First-principles data

* 4H-SiC in P63mc, Mn on Si's site, 4H polytype, charge -2, spin 5/2, on the hexagonal site of Si, about C3v symmetry, nucleus: C with 4 Si at 1.86 to 1.90 Å, 4.78 Å from the atom with the most spin, mean of 9 alike: HSE06 A(¹³C) principal value (smallest in magnitude) 1.53 MHz, A(¹³C) principal value (second largest in magnitude) 1.53 MHz, ¹³C hyperfine tensor eigenvalue with the largest absolute value 2.49 MHz, core-polarization correction to the ¹³C Fermi-contact hyperfine coupling -0.13 MHz
* alpha-quartz O$_2$Si, C$_{\mathrm{O}}$-C$_{\mathrm{O}}$ pair, charge +1, spin 1/2, about C1 symmetry, nucleus: C with 1 C at 1.30 Å and 2 Si at 1.82 to 1.88 Å, part of the defect, 1.3 Å from the atom with the most spin: HSE06 (remark: this charge is never the stable one) A(¹³C) principal value (smallest in magnitude) 32.9 MHz, A(¹³C) principal value (second largest in magnitude) -38.5 MHz, ¹³C hyperfine tensor eigenvalue with the largest absolute value -43.2 MHz, core-polarization correction to the ¹³C Fermi-contact hyperfine coupling -23.3 MHz
* diamond (C), v$_{\mathrm{C}}$-O$_{\mathrm{C}}$ pair, charge -2, spin 1, about Cs symmetry, nucleus: C with 3 C at 1.49 to 1.50 Å, with the most spin: HSE06 A(¹³C) principal value (smallest in magnitude) 110 MHz, A(¹³C) principal value (second largest in magnitude) 110 MHz, ¹³C hyperfine tensor eigenvalue with the largest absolute value 199 MHz, core-polarization correction to the ¹³C Fermi-contact hyperfine coupling -33.3 MHz
* α-Al$_2$O$_3$, N$_{\mathrm{O}}$-C$_{\mathrm{O}}$ pair, charge 0, spin 1/2, about C1 symmetry, nucleus: C with 1 N at 1.54 Å and 3 Al at 1.94 to 2.04 Å, part of the defect and with the most spin: HSE06 A(¹³C) principal value (smallest in magnitude) -11.3 MHz, A(¹³C) principal value (second largest in magnitude) -12.8 MHz, ¹³C hyperfine tensor eigenvalue with the largest absolute value 172 MHz, core-polarization correction to the ¹³C Fermi-contact hyperfine coupling -69.2 MHz